Simulation summary

RbK₄CuAs₂ [P6₃/mmc, hexagonal] by DFT-HSE06 → theoretical energy gap 1.0 eV
NbRu2P12 [C2/c] by DFT-r2SCAN (remark: metallic, and in good metals electrons carry most of the heat) → Pugh ratio (K/G) 1.35, longitudinal elastic wave velocity (v_l) 7.79 km s⁻¹, v_t 4.76 km s⁻¹, mean sound speed 5.25 km s⁻¹, Debye temp. 626 K, amorphous limit of the lattice thermal conductivity 1.5 W/mK